{"formula": "Z-phase CrNbN(100)", "case": "4.5 Å slab", "xc": "DFT-PBEsol", "remark": "doubtful", "work function [eV]": 4.11}
{"formula": "GaBP2", "sg": "R3m", "case": "Pb substituting for Ga, 1 in 7", "xc": "DFT (r2SCAN)", "computed gap between filled and empty levels [eV]": 0.000}
{"formula": "ordered Sn₀.₂₅Si₀.₂₅Ge₀.₅(110)", "sg": "I4̄2d", "case": "d_slab = 6.3 Å, hydrogen termination", "xc": "DFT (LDA)", "electron affinity [eV]": 3.07}
{"formula": "Ga₄In₂PSb₃As₂", "sg": "Pm", "xc": "SevenNet-l3i5 (machine-learned potential)", "bulk modulus [GPa]": 46}
{"formula": "Ti₂ZrN₃", "sg": "I4/mmm", "case": "Mn dopant on a Ti site, 1 of 10 replaced", "xc": "DFT-PBE", "density of states within about 0.4 eV of the Fermi level [states/eV per atom]": 0.404, "spin polarisation near the Fermi level [%]": -0.84, "net spin moment of the cell [μB]": 3.706, "largest spin moment on one atom [μB]": 3.353}
{"formula": "trigonal Se", "sg": "P3₁21", "case": "neutral monovacancy, supercell size: 27 atoms", "xc": "r2SCAN+D3(BJ)", "mean outward shift of the defect site's first shell of neighbours [Å]": -0.340, "largest shift of a host atom [Å]": 0.415}
{"formula": "rock-salt MgS", "sg": "Fm-3m", "case": "(001) surface, 12.9 Å film", "xc": "AM05", "ionization potential [eV]": 5.30}
{"formula": "MoGeC2", "sg": "P3m1", "case": "(11-20) surface, 4.8 Å film", "xc": "DFT-PBE", "density of states within about 0.2 eV of the Fermi level [states/eV per atom]": 0.323}
{"formula": "AlGa₂As₃", "sg": "Cm", "case": "neutral As-site vacancy (next to 1 Al and 3 Ga), (001) biaxial strain ε = -1%, 30-atom cell, relative to the pure elements", "xc": "DFT-PBEsol", "remark": "doubtful", "formation energy [eV]": 3.22}
{"formula": "β-CrCsCl₃(100)", "case": "18.6 Å slab", "xc": "DFT-PBEsol", "remark": "not the ground state", "net magnetic moment [μB per atom]": 0.80}
{"formula": "PtZrSi₂", "sg": "Pmma", "case": "neutral Zr-on-Pt antisite, supercell size: 32 atoms", "xc": "DFT (r2SCAN)", "density of states within about 0.4 eV of the Fermi level [states/eV per atom]": 0.443}
{"formula": "Al₂Ga₂InSb₅", "sg": "R3m", "case": "Sn dopant on a Sb site (next to 1 Al and 3 Ga), 1 of 20 replaced", "xc": "DFT (r2SCAN)", "substitution energy [eV]": 0.93}
{"formula": "Zr₃GeO₈", "sg": "Cmmm", "case": "N dopant on an O site (site 2 of 3), 1 of 16 replaced", "xc": "HSE06@PBE", "remark": "doubtful", "computed widest gap near the Fermi level [eV]": 2.508}
{"formula": "RuSbAs", "sg": "Pmn21", "case": "under -1% of biaxial strain in the (010) plane (on the ordered crystal's own axes)", "xc": "PW91", "computed gap between filled and empty levels [eV]": 0.098}
{"formula": "Pd2SiGe", "sg": "P21", "xc": "PW91", "remark": "doubtful: it includes the strain energy of another functional's geometry", "formation energy [eV per atom]": -0.33}
{"formula": "litharge (PbO)", "case": "two-dimensional (2D) nanosheet, 4-layer stack", "xc": "vdW-DF-C09", "electron affinity [eV]": 2.74}